Simulation summary

RPBE//rev-vdW-DF2 predicts that HI adsorbed on the I-precovered (4.9 nm⁻²), Al/Rh-terminated RhAl(110) surface (1.01 nm² cell) (remark: the same calculation in rev-vdW-DF2 missed its lab check on clean surfaces; an adsorbed state may be short-lived; it binds differently on the clean surface) has a ΔΔE_ads vs. clean surface (positive = weaker binding) of 0.33 eV.
rev-vdW-DF2 gives Si2H6 on the Si-terminated CoSi2(111) surface with a precoverage of 3.4 EtCp per nm² (1.49 nm² cell) (remark: this method missed its lab check on clean surfaces; the layer has a lower arrangement that the search missed; the clean surface's cell may differ in width) a ΔΔE_ads vs. clean surface (positive = weaker binding) of -0.02 eV.
r²SCAN+rVV10//rev-vdW-DF2 predicts that SiH3Cl adsorbed on the Si-terminated NbSi2(10-12) surface pre-covered by 9.1 Cl nm⁻² (1.53 nm² cell) (remark: the same calculation in rev-vdW-DF2 missed its lab check on clean surfaces; the surface itself rearranges; the layer rearranges into a lower form than its reference; an adsorbed state may be short-lived; the layer has a lower arrangement that the search missed; the search may have missed a lower arrangement of the layer; may include a further rebuilding of the surface; it binds differently on the clean surface) has a ΔΔE_ads vs. clean surface (positive = weaker binding) of 0.74 eV.
RPBE//rev-vdW-DF2 gives CH3CHOH* on dmbd-precovered Ru(0001) (1.3 dmbd/nm²) (1.59 nm² cell, dmbd: 2,3-dimethylbutadiene) (remark: the same calculation in rev-vdW-DF2 missed its lab check on clean surfaces; the clean surface's cell may differ in width) a ΔΔE_ads vs. clean surface (positive = weaker binding) of 0.32 eV.
RPBE//rev-vdW-DF2 predicts that HCOOH on the Ir(111) surface at a hexafluoroacetylacetonate precoverage of 1.9 nm⁻² (1.61 nm² cell, hfac: hexafluoroacetylacetonate) (remark: the same calculation in rev-vdW-DF2 missed its lab check on clean surfaces; the clean surface's cell may differ in width) has a ΔΔE_ads vs. clean surface (positive = weaker binding) of 0.18 eV.
RPBE//rev-vdW-DF2 predicts that SiH3SiH2 on Si-precovered (13.4 nm⁻²) Ni-terminated δ-Ni2Si(100), b<a<c (1.05 nm² cell) (remark: the same calculation in rev-vdW-DF2 missed its lab check on clean surfaces; the surface itself rearranges; a bond is so stretched that an adsorbate may be little more than its pieces; the clean surface was searched harder than the layer) has a ΔΔE_ads vs. clean surface (positive = weaker binding) of 1.45 eV.
optB88-vdW//rev-vdW-DF2 gives NH3 adsorbed on Mo(321) precovered with 1.8 acac per nm² (1.67 nm² cell, acac: acetylacetonate) (remark: the same calculation in rev-vdW-DF2 missed its lab check on clean surfaces; the layer has a lower arrangement that the search missed; the clean surface's cell may differ in width) a ΔΔE_ads vs. clean surface (positive = weaker binding) of 0.01 eV.
optB88-vdW//rev-vdW-DF2 gives SiH3SiH2 adsorbed on Ru/Si-terminated CsCl-type RuSi(110) precovered with 8.2 Si per nm² (0.97 nm² cell) (remark: the same calculation in rev-vdW-DF2 missed its lab check on clean surfaces; the surface itself rearranges; an adsorbed state may be short-lived; a bond is so stretched that an adsorbate may be little more than its pieces; the clean surface was searched harder than the layer) a ΔΔE_ads vs. clean surface (positive = weaker binding) of 1.29 eV.
optB88-vdW//rev-vdW-DF2 predicts that SiH3SiH2 adsorbed on Si-terminated tetragonal MoSi2(112) precovered with 3.6 (Cp) per nm² (1.65 nm² cell) (remark: the same calculation in rev-vdW-DF2 missed its lab check on clean surfaces; the search may have missed a lower arrangement of the layer; the clean surface's cell may differ in width) has a ΔΔE_ads vs. clean surface (positive = weaker binding) of 0.97 eV.
rev-vdW-DF2 predicts that SiH3SiHSiH3 on Si-terminated MnP-type RhSi(011) (cell axes b < a < c) pre-covered with 12.6 Si/nm² (1.58 nm² cell) (remark: this method missed its lab check on clean surfaces; an adsorbate has partly split; the search may have missed a lower arrangement of the layer; the clean surface was searched harder than the layer) has a ΔΔE_ads vs. clean surface (positive = weaker binding) of 0.94 eV.
rev-vdW-DF2 gives CH3CH(CH3)OH adsorbed on Rh(111) precovered with 1.3 hfac per nm² (1.57 nm² cell, hfac: hexafluoroacetylacetonate) (remark: this method missed its lab check on clean surfaces; the clean surface's cell may differ in width) a ΔΔE_ads vs. clean surface (positive = weaker binding) of -0.51 eV.
RPBE//rev-vdW-DF2 gives AlI3 adsorbed on the I-precovered (4.9 nm⁻²), Al/Ir-terminated IrAl(110) surface (1.02 nm² cell) (remark: the same calculation in rev-vdW-DF2 missed its lab check on clean surfaces; it may split as it lands) a ΔΔE_ads vs. clean surface (positive = weaker binding) of 3.02 eV.